First-principles data

Compound & Space group & Theory & Result \\
\hline
Ba$_3$Zn$_2$As$_2$P$_2$ & C2/m & r2SCAN+rVV10 & mean Ba Bader volume 27.2 Å3; mean Zn Bader volume 15.6 Å3; mean As Bader volume 31.6 Å3; mean P Bader volume 31.9 Å3 \\
NbSn2 & Fddd & r²SCAN & mean Nb Bader volume 16.9 Å3; mean Sn Bader volume 25.4 Å3 \\
Sr2MnScO6 & Fm-3m & r2SCAN+U & mean Sr Bader volume 15.9 Å3; mean Mn Bader volume 6.3 Å3; mean Sc Bader volume 7.8 Å3; mean O Bader volume 12.7 Å3 \\
Fr2TlZrOF5 & I4mm & r²SCAN & mean Fr Bader volume 40.0 Å3; mean Tl Bader volume 28.3 Å3; mean Zr Bader volume 10.1 Å3; mean O Bader volume 18.2 Å3; mean F Bader volume 16.4 Å3 \\
ScTiTaO$_6$ & P4$_2$nm & r²SCAN & mean Sc Bader volume 8.3 Å3; mean Ti Bader volume 6.9 Å3; mean Ta Bader volume 9.0 Å3; mean O Bader volume 13.0 Å3 \\
Sr$_5$Si$_3$F & I4/mcm & r²SCAN & mean Sr Bader volume 21.4 Å3; mean Si Bader volume 44.5 Å3; mean F Bader volume 15.7 Å3 \\
SrTiGeO5 & P21/c & r²SCAN & mean Sr Bader volume 16.3 Å3; mean Ti Bader volume 6.9 Å3; mean Ge Bader volume 7.8 Å3; mean O Bader volume 14.3 Å3 \\
K$_2$SeS$_2$O$_6$ & P2$_1$/c & r²SCAN & mean K Bader volume 20.2 Å3; mean Se Bader volume 34.3 Å3; mean S Bader volume 5.9 Å3; mean O Bader volume 18.2 Å3 \\